Compound & Symmetry & Method & Result \\
\hline
BeSn2F6 & C2/c & r2SCAN with spin–orbit coupling & valence spin splitting 0.00 meV; valence spin splitting coefficient α 0.00 eV Å; conduction spin splitting 0.00 meV; conduction spin splitting coefficient α 0.00 eV Å \\
tetragonal Tl2BeSnTe4 & I-42m & r2SCAN with spin–orbit coupling & valence spin splitting 0.00 meV; conduction spin splitting 230 meV \\